DFT results

SrHg3F8 (space group Pm-3m, cubic)
functional: DFT-LDA
remark: doubtful: the cell and its end members may not have kept one structure
energy relative to the composition-weighted average of SrF2 and HgF2 in their Fm-3m forms: -4.336 meV/atom